Simulation summary

## PtGe/GaAs(100) metal-semiconductor junction
r²SCAN with HSE06 band edges results
remark: this method failed a lab check: a barrier's change between two contacts on one III–V crystal; this method failed a lab check: a barrier's change between two nitrides or other such compounds on Si or Ge
Schottky barrier height for electrons: 0.69 eV
Schottky barrier height for holes: 0.53 eV

## Fd-3m Ge(100) on top of P63mc BeO(10-10)
r²SCAN+rVV10 results
separation work: 0.69 J/m²
d_min (film–substrate): 2.10 angstrom
interface dipole potential: 0.84 eV

## P4/mmm PdHg(101) on top of P-421m AgYTe2(100)
r²SCAN+rVV10 results
d_min (film–substrate): 2.63 angstrom
interface dipole potential: -0.68 eV

## Na on 6H-SiC(000-1)
r2SCAN results
areal energy density of the interface: 2.11 J/m²

## amorphous SiN0.52O1.22 on Ga2AsSb
r²SCAN with hybrid band edges results
remark: a learned potential made the glass; this method failed its lab check
CBO (SiN0.52O1.22 relative to Ga2AsSb): 3.509 eV
VBO (Ga2AsSb relative to SiN0.52O1.22): 2.662 eV

## Co3Zr on amorphous SiO2
r2SCAN results
remark: a learned potential made the glass
Φm,eff: 3.885 eV
Φm of the separated electrode: 3.444 eV

## amorphous Y0.7Hf0.3O1.65 on InGaAs2
r2SCAN results
remark: a learned potential made the glass; this method failed its lab check
insulator mass density ρ: 6.250 g/cm³
optical permittivity of the dielectric: 3.894

## Tl(0001)/WO2(111) (tugarinovite structure) interface
r²SCAN+rVV10 results
remark: this method failed its lab check
ideal work of separation (W_sep): 0.75 J/m²
Wad (capped at 2γ_metal): 0.75 J/m²
θc: 53 deg

## Cmce Ga(001) on P63/m Sr3GaN3(0001)
r²SCAN+rVV10 with HSE06 band edges results
remark: this method failed a lab check: a barrier's change between two metals on one substrate
Schottky barrier height for electrons: -0.48 eV
Schottky barrier height for holes: 1.90 eV

## MoSe2 monolayer in contact with Cr(110)
r²SCAN+rVV10 results
energy per unit area to separate the interface into unrelaxed slabs: 1.631 J/m²
height of the monolayer above the substrate surface: 2.296 angstrom
contact work function: 5.120 eV
sheet-induced vacuum level shift: -0.600 eV

## Im-3m Nb(110) on top of I41/a ZrGeO4(001)
r²SCAN+rVV10 results
remark: this method failed a lab check: work of separation
separation work: 2.92 J/m²

## LaScO3/La0.5Bi0.5LuO3 on LaScO3(001)
a dielectric-dependent hybrid with spin–orbit coupling results
remark: this method failed a lab check: barrier for electrons
CBO (La0.5Bi0.5LuO3 relative to LaScO3): -1.350 eV